crystal & space group & case & functional & remark & result \\
\hline
Pb6S2SeTe3 & #12 & neutral vacant sulfur site, 36-atom supercell, elemental reference states & DFT-PBEsol & - & E_f 2.15 eV \\
Pd4CoFe5 & #47 & - & DFT-r2SCAN & - & formation enthalpy -0.09 eV atom⁻¹ \\
In4AuIrSr2 & #38 & (010) surface, 4.5 Å thick layer & PET-OMat-S (machine-learned potential) & - & surface formation energy 0.71 J m⁻² \\
thortveitite-type calcium pyroarsenate & #12 & tin incorporated on the arsenic sublattice, substituted fraction x = 1/6 & TASK & - & total spin moment per cell 1 Bohr magnetons; largest single-site spin moment (m_max) 0.742 Bohr magnetons \\
Zn2AgHf2 & #127 & neutral interstitial nitrogen, 30-atom supercell, elemental reference states & MS-B86bl & doubtful: it includes the strain energy of another functional's geometry & E_f -1.59 eV \\
CoFeSi & #62 & (010) surface, 7.4 Å thick layer & HISS & - & net magnetic moment μ 1.42 Bohr magnetons per atom \\
Co2RuHfB & #10 & - & DFT-PBEsol & - & electronic DOS in a window of about ±0.4 eV centered on the Fermi energy 0.507 states/eV per atom; near-EF spin polarization -24.10 %; largest single-site spin moment (m_max) 0.492 Bohr magnetons \\
W4Mo5 & I4/mmm & (110) surface, 20.0 Å film & r2SCAN+SOC & doubtful & electronic DOS in a window of about ±0.2 eV centered on the Fermi energy 0.555 states/eV per atom \\
FeSi2 (iron disilicide) & #123 & vanadium incorporated on the silicon sublattice, substituted fraction x = 1/16 & r2SCAN+SOC & - & electronic DOS in a window of about ±0.4 eV centered on the Fermi energy 0.488 states/eV per atom \\
Ga2Fe3 & #166 & (11-20) surface, 6.1 Å thick layer & DFT-r2SCAN & - & WF 4.66 eV \\
AlNi4V & #12 & - & PET-OMat-S (machine-learned potential) & - & compression modulus 185 GPa \\
WMoPd4 & P4/mmm & (101) surface, 10.6 Å film & DFT-r2SCAN & - & surface formation energy 2.17 J m⁻² \\
GaInCa2P2 & #99 & - & DFT-HSE06 & - & electronic DOS in a window of about ±0.4 eV centered on the Fermi energy 0.193 states/eV per atom \\
AlCdAgTe3 & #8 & - & PET-OMat-S (machine-learned potential) & - & VRH shear modulus G 14.37 GPa; polycrystalline Young's modulus (Hill) 38.36 GPa; polycrystalline Poisson's ratio ν (Hill average) 0.335; longitudinal sound velocity vl (polycrystalline) 3.316 km s⁻¹; polycrystalline shear wave velocity 1.651 km s⁻¹; Debye temperature ΘD from the average sound velocity 171.8 K \\
BiBr (bismuth monobromide) & #2 & tin incorporated on the bismuth sublattice (site 3 of 4), substituted fraction x = 1/16 & HSE06+D3(BJ) & doubtful: it includes the strain energy of another functional's geometry & ΔE_sub 0.89 eV \\
SnLa2Se5 & - & thin film exposing the (100) face, slab thickness of about 12 Å, surface indexed in the ordered cell & DFT-r2SCAN & - & electronic DOS in a window of about ±0.2 eV centered on the Fermi energy 0.115 states/eV per atom \\